First-principles data

PBE predicts that ordered Ta<sub>0.5</sub>Nb<sub>0.5</sub>Bi [Imm2] has a volume of 23 Å³ per atom.
SevenNet-0 (machine-learned potential) predicts that Ag3CuNi2Sn2 [P-4m2] (-0.8% biaxial strain in the (001) plane) has a volume of 16 Å³ per atom.